formula, symmetry, case, theory, strong-absorption onset (α = 10 μm⁻¹) [eV], R(589 nm) [%], 589 nm refractive index, extinction coefficient at 589 nm, 193 nm refractive index, extinction coefficient at 193 nm
Mg2As2O7, C2/m, same cell size and shape as Mg2Ta2O7, HSE06, 5.615, 6.881, 1.711, 0.000, 1.955, 0.309